{"formula": "Co4TaZr", "sg": "F-43m", "xc": "DFT-r2SCAN", "remark": "doubtful", "formation energy per atom [eV per atom]": -0.14}
{"formula": "Ni3Ti5", "sg": "P4/mmm", "xc": "DFT-r2SCAN", "formation energy per atom [eV per atom]": -0.30}
{"formula": "AsTeS2", "sg": "P1", "xc": "rVV10", "formation energy per atom [eV per atom]": -0.10}
{"formula": "fluorite-type Sn2Pt", "sg": "Fm-3m", "xc": "vdW-DF3-opt1", "remark": "doubtful: it includes the strain energy of another functional's geometry", "formation energy per atom [eV per atom]": -0.44}
{"formula": "Rh2Ti3Zr3Hf4", "sg": "R-3m", "xc": "DFT-r2SCAN", "formation energy per atom [eV per atom]": -0.27}
{"formula": "Ru3Ir", "sg": "P63/mmc", "xc": "vdW-DF3-opt1", "remark": "doubtful: it includes the strain energy of another functional's geometry", "formation energy per atom [eV per atom]": -0.05}
{"formula": "Pd4BiAs3", "sg": "Imm2", "xc": "optB88-vdW", "remark": "doubtful: it includes the strain energy of another functional's geometry", "formation energy per atom [eV per atom]": -0.18}
{"formula": "monoclinic NbLaO4", "xc": "TPSS", "remark": "doubtful: it includes the strain energy of another functional's geometry", "formation energy per atom [eV per atom]": -3.05}